DFT (r2SCAN) run on Al-doped Σ9 (114)[1-10] symmetric tilt grain boundary of fcc Ir, most energetically favourable site, 1 impurity atom per 1.25 nm² finished: nearest Ir neighbour distance from the Al solute = 2.55 Å, Bader charge of solute Al = 2.26 e, atomic volume of the Al solute (Voronoi) = 15.0 Å^3